We ran DFT (LDA) on InAl2GaS6 (R3) and found that its average volume per atom is 18 Å^3/atom.

When BaHfO2F2 (R3m) (at 4.5 GPa) is calculated with DFT (PBE), the volumetric change is -3.607 %.

When Mg14AlCd (P-6m2) is calculated with SCAN, the mean density of states in a window of roughly ±0.4 eV centred on EF is 0.352 states/eV per atom.

We ran WC on Nb2CN (P3m1) and found that its mean density of states in a window of roughly ±0.4 eV centred on EF is 0.394 states/eV per atom.